* Ca5GeP2 (P21/c): r2SCAN total magnetic moment per atom 0.00 Bohr magnetons per atom
* BaMnSc2S5 (Pmc21): r2SCAN total magnetic moment per atom 0.00 Bohr magnetons per atom
* MgZn₂P₂ (P-3m1, No. 164): LAK total magnetic moment per atom 0.00 Bohr magnetons per atom
* Ti3NbGe2 (Pm): r2SCAN total magnetic moment per atom 0.00 Bohr magnetons per atom
* Ti₆Mn₉Ga₂Si (P-3m1, No. 164): r2SCAN (remark: the magnetic order is undecided) total magnetic moment per atom 0.07 Bohr magnetons per atom
* Sb₃Te₅ (P2₁/m, No. 11): r2SCAN+rVV10 total magnetic moment per atom 0.00 Bohr magnetons per atom
* Ru₂VO₆ (P2₁/c, No. 14): r2SCAN+U (remark: the magnetic order is undecided) total magnetic moment per atom 0.05 Bohr magnetons per atom
* GeTaN₃ (R-3, No. 148): r2SCAN total magnetic moment per atom 0.00 Bohr magnetons per atom
* cesium magnesium ferrocyanide (Fm-3m, No. 225): r2SCAN total magnetic moment per atom 0.00 Bohr magnetons per atom
* InSiPS₂ (P3m1, No. 156): r2SCAN+rVV10 total magnetic moment per atom 0.00 Bohr magnetons per atom
* dimolybdenum pentoxide (C2/m, No. 12): r2SCAN+U total magnetic moment per atom 0.00 Bohr magnetons per atom
* GaTi₃N₂ (P6₃/mmc, No. 194): r2SCAN total magnetic moment per atom 0.00 Bohr magnetons per atom
* HfGeAs₂ (Cmcm, No. 63): r2SCAN+rVV10 total magnetic moment per atom 0.00 Bohr magnetons per atom
* BaZnTi₂N₄ (Ama2, No. 40): r2SCAN total magnetic moment per atom 0.00 Bohr magnetons per atom
* copper metaborate CuB₂O₄: r2SCAN+U+rVV10 (remark: the magnetic order is undecided) total magnetic moment per atom 0.10 Bohr magnetons per atom
* NiTeSe₅ (P2₁, No. 4): r2SCAN+rVV10 total magnetic moment per atom 0.02 Bohr magnetons per atom